Simulation summary

[ωB97X-D3(BJ)] the product complex of the gas-phase protolysis Pt(NH2)2F4 + NH3 → Pt(NH2)3F3 + HF, singlet (remark: spin-contaminated): F–H bond length (additional bond between the reactants) = 1.54 Å, Mayer bond index of the additional F–H bond joining the two reactants = 0.13, length of the additional N–N bond between the two reactants = 3.94 Å, Mayer bond order of the additional N–N bond between the two reactants = 0.16, Hirshfeld charge of the first reactant fragment = -0.30 e, magnitude of the summed atomic spin populations of the first reactant = 0.74
[ωB97X-D3(BJ)] gas-phase oxidative addition of HF to W(CO)5 to form WHF(CO)5 (remark: the path may end in a higher isomer of the product): distance in the product between the formerly bonded F and H atoms = 3.59 Å, Mayer bond order of the broken F-H bond in the product = 0.03, r_W–F (new bond, product geometry) = 2.02 Å, product Mayer bond order for the newly created W–F bond = 0.75, r_W–H (new bond, product geometry) = 1.73 Å, product Mayer bond order for the newly created W–H bond = 0.65